formula  case  functional  remark  bond length O-S [Å]  height above the adsorbate-free surface's top heavy atom [Å]
Ir(111)-(2×2)-O (θ = 1/4, fcc sites)  O atom (in OS; bonded to S) of reacted SOCl2 (split into ClOS (on Ir and O) and Cl (on Ir)), adsorbate coverage of 0.98 per nm²  r2SCAN+rVV10  other products may be lower  1.43  2.1